DFT results

PBEsol predicts that the (10-11) facet of SrAl2Si2 (P-3m1, #164) (9.8 Å slab) has a work function of 4.2 eV.
r2SCAN gives the (010) facet of PdNiSi2 (Pmn21, #31) (16.1 Å slab) a work function of 4.9 eV.
PBE predicts that a (0001) film of HfSn2 (about 13 Å thick, with Pb for the outermost Sn) has a work function of 3.9 eV.
PBE gives the (100) facet of HfIrSi2 (Pmn21, #31) (6.1 Å slab) a work function of 4.4 eV.
PBE predicts that the (010) surface of Ti3WCN (Imm2) (6.4 Å film) has a work function of 3.6 eV.
r2SCAN predicts that the (10-10) facet of VMoN2 (P-3m1, #164) (9.6 Å slab) has a work function of 4.3 eV.
PBEsol gives the (110) facet of B19 TiAu (Pmma, #51) (7.3 Å slab) a work function of 4.1 eV.
LDA gives the (110) facet of Heusler TiFe2Sn (Fm-3m, #225) (8.4 Å slab) (remark: doubtful) a work function of 4.6 eV.